At the LAK on r2SCAN geometries level, an H atom (neighbours Ga at 1.67 Å (which has 4 O), In at 2.00 Å (5 O); nearest O at 2.46 and 2.53 Å) at an O vacancy holding one H (charge 0; as H on metal; the missing O was bonded to 3 In and 1 Ga; nearest metals Ga at 1.9 Å, In at 2.3 Å, In at 2.5 Å, In at 2.8 Å and In at 2.9 Å) in low-density a-InGaZnO4 model with ρ = 5.53 g·cm⁻³ (remark: not checked against measurements; a learned potential made the glass; this form is never the stable one in HSE06) shows an isotropic ¹H hyperfine coupling of 20.7 MHz, a principal ¹H hyperfine value (smallest in size) of 18.9 MHz, a principal ¹H hyperfine value (middle in size) of 19.8 MHz and a principal ¹H hyperfine value (largest in size) of 23.5 MHz.